Computed values

At the r2SCAN level, orthorhombic Rb2AgCuF8 in Immm, No. 71 shows a nearest-neighbour bond length d(Cu–F) of 1.76 angstrom, a nearest-neighbour bond length d(Ag–F) of 1.91 angstrom and a nearest-neighbour bond length d(Rb–F) of 2.84 angstrom.
According to r2SCAN, monoclinic SrPd3Ag9 in C2/m, No. 12 has a nearest-neighbour bond length d(Pd–Ag) of 2.71 angstrom, a closest Ag–Ag contact distance of 2.72 angstrom and a nearest-neighbour bond length d(Sr–Ag) of 3.30 angstrom.
According to r2SCAN, tetragonal AgGaSn in P4/nmm, No. 129 has a nearest-neighbour bond length d(Ag–Ga) of 2.75 angstrom and a nearest-neighbour bond length d(Ag–Sn) of 2.87 angstrom.
According to r2SCAN, ScMg2Au8 in C2/m has a nearest-neighbour bond length d(Mg–Au) of 2.79 angstrom, a closest Au–Au contact distance of 2.85 angstrom and a nearest-neighbour bond length d(Sc–Au) of 2.88 angstrom.